compound	symmetry	theory	bulk modulus [GPa]
TiWPtAl$_5$	Pmm2	DFT (PBEsol)	150
Ti$_2$GaC	R$\bar{3}$m	PET-MAD-S 1.6 (machine-learned potential)	139